Calculated properties

chalcopyrite zinc germanium diarsenide, nickel at the zinc position (Ni_Zn), doped with 10% nickel / DFT-r2SCAN (remark: doubtful: the moment doesn't fit the electron count, so bands are partly filled on this k-mesh) / total spin magnetic moment of the cell 1.185 μ_B / maximum local spin moment 0.710 μ_B
NiCs2Cl5 (space group I4mm), neutral missing chlorine atom (V_Cl) (site 1 of 2), supercell of 32 atoms / WC (remark: doubtful: the moment doesn't fit the electron count, so bands are partly filled on this k-mesh) / total spin magnetic moment of the cell 3.425 μ_B / maximum local spin moment 0.768 μ_B